Computed values

Task: estimate the PBEsol result for ScCu5 (#216).
Answer: volume 13 Å³ per atom

Q: What does MACE-MPA-0 (machine-learned potential) give for LiSc2NbN4 (#42)?
A: The volume is 11 Å³ per atom.

Q: What does HSE06 give for Pb4Sn2S2TeSe3 (Amm2)?
A: The volume is 30 Å³ per atom.

Task: estimate the SevenNet-0 (machine-learned potential) result for La2CoMnO6 (R-3).
Answer: volume 12 Å³ per atom

Q: What does r2SCAN give for KNa2YBr5Cl (#1)?
A: The volume is 32 Å³ per atom.

Q: What does BLYP give for V2FeS4 (C2/m) (remark: doubtful)?
A: The volume is 17 Å³ per atom.

Task: estimate the PBEsol result for Mn2Rh6B (Fm-3m).
Answer: volume 13 Å³ per atom

Task: estimate the PBEsol result for Cu2FeAlO4 (P-3m1) (remark: doubtful).
Answer: volume 10 Å³ per atom

Q: What does MACE-MPA-0+D3(BJ) (machine-learned potential) give for ordered Mg0.4Zn0.6S (#5)?
A: The volume is 21 Å³ per atom.

Task: estimate the PBEsol result for Ag2Fe2Rh8AlGa3 (#139).
Answer: volume 14 Å³ per atom

Q: What does r2SCAN give for ordered Cd0.5Zn0.5Te (#26)?
A: The volume is 32 Å³ per atom.

Task: estimate the r2SCAN result for Li4Sr2AsPH2 (#38).
Answer: volume 17 Å³ per atom

Task: estimate the HISS result for LaYBi (#129).
Answer: volume 33 Å³ per atom

Q: What does EAM (force field) give for Pt2AgCu4 (#160)?
A: The volume is 13 Å³ per atom.

Q: What does HSE06 give for Sc8As3PSe4 (R-3m)?
A: The volume is 20 Å³ per atom.

Task: estimate the r2SCAN+rVV10 result for TiRuFeGe (#216).
Answer: volume 13 Å³ per atom